At the HSE06+D3 level, a 2D sheet of rhombohedral Li2TeI6 (R-3) (2-layer slab) shows a calculated lowest direct band-gap energy E_dir of 2.806 eV and a hole eff. mass (directional harmonic avg.) of 1.328 mₑ.

At the hybrid DFT (HSE06) level, the (010) surface of monoclinic Ge2Si5C (Cm) (slab thickness = 5.5 Å) (remark: doubtful: the cells may differ in a second way, such as a distortion that only some of them made, so their differences needn't come from the stated change) shows an electron affinity χ of 4.65 eV.

According to DSH, tetragonal BeCdGe2As4 (I-4) has a calculated largest energy gap near the Fermi level of 1.029 eV and a calculated HOMO-LUMO gap of 1.029 eV.

At the revTPSS level, manganese incorporated on the silicon sublattice (MnSi) in orthorhombic Ru2Si (Pnma) (1 of 8 replaced) shows a density of states within about 0.4 eV of the Fermi energy of 0.757 states/eV per atom.

At the TM level, mercury incorporated on the sodium sublattice (HgNa) in hexagonal NaTlO2 (P63/mmc) (1 of 8 replaced) (remark: doubtful: it includes the strain energy of another functional's geometry) shows an energy of substitution of 2.46 eV.

According to TM, a neutral aluminum antisite on the scandium site (AlSc) in tetragonal ScTiAl6 (P4/mmm) (32-atom simulation cell, with respect to the elemental phases) (remark: doubtful: it includes the strain energy of another functional's geometry) has a ΔEf of 2.51 eV.

At the MACE-MPA-0+D3(BJ) (machine-learned potential) level, a neutral missing carbon atom (VC) (site 2 of 3) in monoclinic Sn2Si4C5Ge (P2) (48-atom simulation cell, with respect to the elemental phases) shows a ΔEf of 1.06 eV.

At the DFT (PBEsol) level, tetragonal Sc4FeRh3 (I4/mmm) shows a formation enthalpy of -0.77 eV per atom.

At the DFT (PBEsol) level, lead incorporated on the tin sublattice (PbSn) in tetragonal Au2Cu2Sn (P4/mbm) (1 of 6 replaced) shows a density of states within about 0.4 eV of the Fermi energy of 0.267 states/eV per atom.

At the HSE06+D3 level, a sheet of Pt2S3Se (C2/m) (2 layers) shows a cleaving energy of 0.29 J/m^2.

At the DFT (r2SCAN) level, rhombohedral MgZn5Sc3As6 (R3) shows a calculated density of 5.397 g/cm³, a mean NN distance of 2.556 Å, a unit-cell parameter a of 7.168 Å, a c-axis lattice parameter of 19.41 Å, a mean nearest-neighbour (NN) distance of magnesium for a coordination number of 4 of 2.558 Å and a mean nearest-neighbour (NN) distance of zinc for a coordination number of 4 of 2.514 Å.

According to rMS-RPBEl, a neutral palladium antisite on the aluminum site (PdAl) (13-fold site) in rhombohedral LaRuPd2Al4 (R-3m) (32-atom simulation cell) has a density of states within about 0.4 eV of the Fermi energy of 0.420 states/eV per atom.

At the DFT (r2SCAN) level, a neutral missing nitrogen atom (VN) (site 1 of 3) in tetragonal Ti8N4O (P-4m2) (26-atom simulation cell) shows a density of states within about 0.4 eV of the Fermi energy of 0.620 states/eV per atom.

At the hybrid DFT (HSE06) level, the (110) surface of orthorhombic HfTaW2Si2 (Fmm2) (slab thickness = 8.7 Å) shows a work function of 4.04 eV.

According to DFT (PBEsol), rhombohedral Ga4Al2N3P3 (R3) has a calculated HOMO-LUMO gap of 0.000 eV.

At the DFT (r2SCAN) level, a 2D sheet of Hf3TiS4Se4 shows an electron affinity χ of 5.46 eV.

At the r2SCAN+SOC level, HfW3C4 (P-1) shows a density of states within about 0.4 eV of the Fermi energy of 0.338 states/eV per atom.

According to DFT (PBEsol), a slab model of the (11-20) surface of Ta2Nb2C3 (thickness ≈ 8 Å, indices referred to the ordered cell, W substituted for the outermost Ta) has a work function of 4.08 eV.

According to hybrid DFT (HSE06), a neutral Si vacancy (site 1 of 2) in W3MoSi2C6 (P3m1) (48-atom cell) has a density of states within about 0.4 eV of the Fermi energy of 0.323 states/eV per atom.

According to DFT (r2SCAN), rhodium incorporated on the cobalt sublattice (RhCo) (11-fold site) in orthorhombic FeCo2Ge2 (Pmma) (1 of 12 replaced) has a density of states within about 0.4 eV of the Fermi energy of 0.602 states/eV per atom, a spin polarization near the Fermi level of -33.03 %, a total spin magnetic moment of the cell of 22.24 Bohr magnetons and a maximum spin magnetic moment on a single atom of 2.863 Bohr magnetons.

According to DFT (PBEsol), platinum incorporated on the vanadium sublattice (Pt_V) in monoclinic Ca3V2O8 (C2/m) (1 of 8 replaced) has a total spin magnetic moment of the cell of 3 Bohr magnetons and a maximum spin magnetic moment on a single atom of 0.924 Bohr magnetons.

At the DFT (r2SCAN) level, a neutral Cd vacancy (site 2 of 4) in MgCd2S3 (Cm) (36-atom cell, from the pure elements) shows a ΔEf of 4.74 eV.

According to DFT (r2SCAN), the (11-20) surface of hexagonal Sr2Zn2GeSn (P-6m2) (slab thickness = 8.9 Å) has an E_vac − E_VBM of 3.58 eV.

At the PET-OMat-S (machine-learned potential) level, P substituting for Se (site 1 of 4) in 6R-TaSe2 (R3m) (1 in 16) (remark: doubtful: it includes the strain energy of another functional's geometry) shows an energy of substitution of 0.88 eV.

According to TPSS, hexagonal Zr3Pd2NiAl3 (P-62m) has a calculated E_gap of 0.00 eV.

According to DFT (PBEsol), the (010) surface of monoclinic MgPb3S3Se (Cm) (slab thickness = 6.1 Å) has an E_vac − E_VBM of 4.63 eV.

According to PBEsol0, trigonal Ba3Au2Zn2As4 (P-3m1) has a calculated largest energy gap near the Fermi level of 0.674 eV and a calculated HOMO-LUMO gap of 0.674 eV.

At the DD-r2SCANH level, delafossite YCuO2 (R-3m) shows a calculated largest energy gap near the Fermi level of 4.758 eV and a calculated HOMO-LUMO gap of 4.758 eV. Measurements on YCuO2 (phase not stated) find an optical gap of 3.5 eV.

At the SCAN level, tetragonal Cu2MnSiS4 (I-42m) (remark: doubtful: it includes the strain energy of another functional's geometry) shows a formation enthalpy of -0.71 eV per atom.

At the DFT (r2SCAN) level, the (10-10) surface of trigonal Mn2Rh3Sb (P-3m1) (slab thickness = 11.3 Å) shows a surface energy γ of 1.76 J/m^2.

According to BEEF-vdW, the (010) surface of monoclinic Ba2BiSbO6 (C2/m) (slab thickness = 6.0 Å) has an E_vac − E_VBM of 5.34 eV.

At the DFT (r2SCAN) level, magnesium incorporated on the thallium sublattice (MgTl) in cubic Fr2TlRhF6 (Fm-3m) (1 of 4 replaced) shows an energy of substitution of -0.87 eV.